Simulation summary

The (10-10) surface of MgYAl4 (P-3m1) (14.3 Å film) was studied in GGA-PBEsol, where its density of states within about 0.2 eV of the Fermi level equals 0.549 states/eV per atom.

BaPtPdAl2(110) surface (#67) (film thickness 6.7 Å) was studied in r²SCAN+SOC (remark: doubtful), where its density of states within about 0.2 eV of the Fermi level equals 0.473 states/eV per atom.

Mg3YCu3(0001) surface (#176) (film thickness 6.5 Å) was studied in r²SCAN (remark: doubtful), where its density of states within about 0.2 eV of the Fermi level equals 0.456 states/eV per atom.

Within r²SCAN, Ni(111) surface (film thickness 6.0 Å) is found to have a density of states within about 0.2 eV of the Fermi level of 0.968 states/eV per atom, a spin polarisation near the Fermi level of -70.77 % and a largest spin moment on one atom of 0.888 μB.

Hf3Au2CuAl3 (#189) was studied in LDA, where its density of states within about 0.2 eV of the Fermi level equals 0.383 states/eV per atom.

Hf6Zr2N(111) surface (#225) (film thickness 20.6 Å) was studied in HSE, where its density of states within about 0.2 eV of the Fermi level equals 0.844 states/eV per atom.

YCuPb (#186) was studied in HSE03, where its density of states within about 0.2 eV of the Fermi level equals 0.127 states/eV per atom.

Sc5MoN6(010) surface (#12) (film thickness 4.7 Å) was studied in HSE12s, where its density of states within about 0.2 eV of the Fermi level equals 0.413 states/eV per atom.

The (100) surface of RuPd2NiGe2 (P42/nmc) (5.5 Å film) was studied in GGA-PBEsol, where its density of states within about 0.2 eV of the Fermi level equals 0.749 states/eV per atom.

Within r²SCAN, Zr4AgZn (#123) is found to have a density of states within about 0.2 eV of the Fermi level of 0.750 states/eV per atom.

Within GGA-PBEsol, Sc5AsSe4(100) surface (#71) (film thickness 7.6 Å) is found to have a density of states within about 0.2 eV of the Fermi level of 0.640 states/eV per atom.

Within r²SCAN+SOC, Hf2S (#194) is found to have a density of states within about 0.2 eV of the Fermi level of 0.408 states/eV per atom.

Zr3W3N4 (#5) was studied in GGA-PBEsol, where its density of states within about 0.2 eV of the Fermi level equals 0.461 states/eV per atom, its shear modulus (Hill average) equals 129.1 GPa, its Young's modulus (Hill average) equals 335.7 GPa, its Poisson's ratio (Hill average) equals 0.301, its longitudinal speed of sound in a polycrystal equals 6.214 km/s and its transverse speed of sound in a polycrystal equals 3.318 km/s.

NbAlC(110) surface (#129) (film thickness 8.9 Å) was studied in HSE, where its density of states within about 0.2 eV of the Fermi level equals 0.419 states/eV per atom.

Y3Ag2Si4(010) surface (#12) (film thickness 6.3 Å) was studied in HSE12s+SOC, where its density of states within about 0.2 eV of the Fermi level equals 0.352 states/eV per atom.

Within HSE, Sc4ZrN4(101) surface (#87) (film thickness 11.4 Å) is found to have a density of states within about 0.2 eV of the Fermi level of 0.258 states/eV per atom.